BaSnS₃ (space group C2/c); hybrid DFT (HSE06); theoretical direct band gap 2.04 eV; bandgap calculated with spin–orbit coupling (SOC) 1.72 eV; theoretical smallest direct gap including spin–orbit coupling (SOC) 2.05 eV
Y₆Pd₂Zn (space group Immm); DFT (r2SCAN); CIELAB lightness 80; a* value -1; colour coordinate b* 3; chroma in the CIE L*a*b* colour space 3
Y₂Co₂Ga₃ (space group C2/m); DFT (r2SCAN) (remark: metallic, and in good metals electrons carry most of the heat); ratio of bulk modulus to shear modulus 1.95; speed of sound (longitudinal) 4.70 km/s; shear-wave speed cs 2.59 km/s; Debye-averaged speed of sound 2.89 km/s; θ_Debye 332 K; minimum lattice thermal conductivity κ_min 0.82 W/mK
Cs2Hg(CO3)2 (space group C2/m); DFT (r2SCAN); conduction-band effective mass 0.82 m_0
La2CoRh (space group Amm2); DFT (r2SCAN); net magnetization 0.00 μ_B/atom
Rb₂UNpSe₆ (space group Fm-3m); r²SCAN+rVV10; μ_U 0.35 μB; μ_Np 2.97 μB; μ_Se -0.08 μB
La₈IrSe₄S₃ (space group R-3m), recoil-free γ-ray resonance absorption by iridium-193; r²SCAN+rVV10; Ir Mössbauer shift δ (w.r.t. Ir metal) 3.66 mm/s
Ba₆Rh₂Ag (space group C2/m); DFT (r2SCAN); mean Ba Bader volume 43.2 Å^3; mean Rh Bader volume 45.1 Å^3; mean Ag Bader volume 60.6 Å^3
Cs₂OSeCl₄ (space group Cmcm); r²SCAN+rVV10; first-neighbor distance r(O–Se) 1.61 Å; first-neighbor distance r(Se–Cl) 2.51 Å; first-neighbor distance r(Cs–O) 3.24 Å; first-neighbor distance r(Cs–Cl) 3.46 Å
MnRh₃Zn₂ (space group Cmmm); DFT (r2SCAN); bulk elastic modulus 189 GPa
TiCoCu (space group Cmcm); DFT (r2SCAN); elastic tensor component C44 38.1 GPa; elastic tensor component C55 97.2 GPa; elastic tensor component C66 103 GPa
Pd2SnSe3 (space group P-3m1); DFT (r2SCAN); theoretical bandgap energy 0.00 eV